DFT results

Sc-Ni-Ga compound Sc₃Ni₂Ga (P4/mmm); PET-OMat-S (machine-learned potential); bulk modulus K: 95 GPa
Rh-Cu-Ag compound Rh₄Cu₂Ag₃ (Immm); PET-OMAD-S (machine-learned potential); bulk modulus K: 179 GPa